DFT results

| Formula | Symmetry | Case | Theory | Remark | Result |
|---|---|---|---|---|---|
| amorphous InGaZnO4 quenched at 3 K/ps | - | O atom (bonded to 2 Ga and 2 Zn; 3.39 Å from the defect) at an O vacancy holding one H (charge +1; as H on metal; the missing O was bonded to 2 In and 1 Ga; nearest metals Ga at 1.8 Å, In at 2.0 Å, In at 2.4 Å, Zn at 3.2 Å and Zn at 3.3 Å) | LAK on r2SCAN geometries | such values missed their lab check; a learned potential made the glass | C_Q(¹⁷O) 3.05 MHz |
| the gas-phase dissociative electron attachment e⁻ + MgCl(SH) → Mg(SH)⁻ + Cl | - | - | ωB97M-V//ωB97X-D3(BJ) | not checked against measurements | thermodynamic energy threshold E_thr at 0 K 3.37 eV |
| gas-phase reaction Co(triaz)3 → Co(triaz)2 + triaz | - | triaz: 1,3-diisopropyltriazenido | ωB97M-V//PBE0-D3(BJ) | not checked against measurements; the functionals disagree widely; a ground state's spin is unsure | bond dissociation enthalpy at 298 K 198.2 kJ mol⁻¹; G(products) − G(reactants) at 298 K and 1 bar 103 kJ mol⁻¹; G(products) − G(reactants) at 500 K and 1 bar 40 kJ mol⁻¹; G(products) − G(reactants) at 700 K and 1 bar -21 kJ mol⁻¹ |
| near-interface oxygen vacancy in the a-Al2O3/ZnO(11-20) stack | - | 5.3 Å into the amorphous Al2O3 from interface 1, total charge +1, reaction: H in the O vacancy → the vacancy + H on a nearby anion | HISS | one path at one site in one model; the products have a lower arrangement; not checked against measurements | reverse reaction barrier 1.26 eV; reaction energy 1.85 eV |
| amorphous TiO2 surface bearing 4.1 OH groups per nm² | - | reaction O-[C5H13O2Si]* + Hf(NMe2)4 → O-Hf(NMe2)3* + [C5H13O2Si]NMe2 (Hf(NMe2)4 = tetrakis(dimethylamido)hafnium) at a full inhibitor layer of trimethoxy(propyl)silane (bound by Si(nPr)(OMe)3 + H* → SiC5H13O2* + CH4O; 2.0 per nm²), 1.46 nm² supercell, gas pressure 10 Pa | transition-state theory on HSE06-D3(BJ)//r2SCAN+rVV10 | not checked against measurements; from a constrained structure, not a true saddle; one patch of a glass that a learned potential made; the separated products may be too high; with estimated vibrations | log10 of the site-normalised net rate (s⁻¹) at 150 °C, parallel reactions not considered -8.1; log10 of the site-normalised net rate (s⁻¹) at 250 °C, parallel reactions not considered -7.7; log10 of the site-normalised net rate (s⁻¹) at 350 °C, parallel reactions not considered -7.4 |
| HI/CoSi(100) with mixed Co/Si termination | - | - | optB88-vdW//rev-vdW-DF2 | the same calculation in rev-vdW-DF2 missed its lab check on binding energies | adsorption Gibbs free energy ΔG_ads(T, p) at T = 200 °C and p = 10 Pa, harmonic approximation 0.31 eV; adsorption Gibbs free energy ΔG_ads(T, p) at T = 300 °C and p = 10 Pa, harmonic approximation 0.53 eV; adsorption Gibbs free energy ΔG_ads(T, p) at T = 400 °C and p = 10 Pa, harmonic approximation 0.74 eV |
| transition state of the gas-phase silylation Ir(MeCp)(chd) + SiH4 → Ir(SiH3)(chd) + MeCpH | - | singlet path; MeCpH: 1-methylcyclopentadiene, chd: 1,3-cyclohexadiene | ωB97X-D3(BJ) | - | breaking Ir–C bond length 2.10 angstrom; MBO of the breaking Ir–C bond 1.52; breaking H–Si bond length 2.47 angstrom; MBO of the breaking H–Si bond 0.11; r_Ir–Si (forming bond) 2.37 angstrom; Mayer bond order of the developing iridium–silicon bond 0.85 |
| Si dangling bond with three Si back-bonds in the near-interface region of Si(001) covered by Al2O3 | - | 0.9 Å into the Si from interface 1, the upper (001) face of Si against Al2O3, total charge +1, reaction: Si-H + H on an anion → bare Si + H2 | HSE06 | one path at one site in one model; the end was held apart, and is no minimum; this method missed its lab check | relative energy of the final state (zero = isolated neutral dangling bond + H2 gas + hole at E_V of Si) 0.29 eV |
| cubic Y2O3 | Ia-3 | O vacancy (VO), charge +1, spin 1/2, about C1 symmetry, nucleus: Y with 5 O at 2.21 to 2.31 Å, with the most spin | HSE06 | hardly checked against measurements for such a metal; the orbital term is left out, and may be large; the isotropic part lacks core polarization | ⁸⁹Y isotropic hyperfine coupling constant -60.5 MHz; axial component b of the ⁸⁹Y hyperfine tensor (where A∥ = a + 2b) -6.19 MHz |
| Si–N bond cleavage by aqueous OH⁻ in the silicon nitride cluster model Si(NH2)3-NHSiF3 | - | plus 3 explicit H2O, etchant conc. 1 M, proceeding associatively | ωB97M-V/SMD//B3LYP-D4 | this method missed its lab check; ωB97M-V's Si-N barriers are far below those from measured etch rates | gas-phase electronic contribution to the activation free energy at 25 °C -53.1 kJ mol⁻¹; implicit solvation contribution to the free energy barrier at 25 °C 45.0 kJ mol⁻¹; ZPE part of the Gibbs barrier (25 °C) 14.6 kJ mol⁻¹; finite-temperature enthalpy correction to the Gibbs free energy barrier (without ZPVE) at 25 °C -6.6 kJ mol⁻¹; entropy term (-TΔS) of the free energy barrier at 25 °C 68.3 kJ mol⁻¹ |
| reaction Mo(CH2CHCH2)Cp(CO)2* → Mo(CH2CHCH2)Cp(CO)* + CO* on Mo(321) | - | - | optB88-vdW//rev-vdW-DF2 | the same calculation in rev-vdW-DF2 missed its lab check; the barrier may be far too high, as the path may not begin at the reactant's lowest pose | energy barrier for the surface reaction from the adsorbed initial state 1.34 eV; TS energy vs. gas-phase reactant -3.84 eV |
| AlH(Me-amd)* decomposition to AlH* and Me-amd* on Ir(111) | - | Me-amd: N,N'-dimethylacetamidinate | RPBE//rev-vdW-DF2 | a bond is so stretched that an adsorbate may be little more than its pieces | energy barrier for the surface reaction from the adsorbed initial state 1.53 eV |